With r2SCAN, we obtain for intermetallic Y2Pd3PtGa4 (P-4m2, tetragonal) a first-neighbor distance r(Pd–Ga) of 2.44 Å, a first-neighbor distance r(Pt–Ga) of 2.51 Å and a first-neighbor distance r(Y–Pd) of 3.13 Å.
Calculations on AgZn5Ga2 (I4/mmm) with r2SCAN yield a first-neighbor distance r(Ag–Zn) of 2.64 Å, a shortest Ga–Ga bond length of 2.64 Å and a shortest Zn–Zn bond length of 2.64 Å.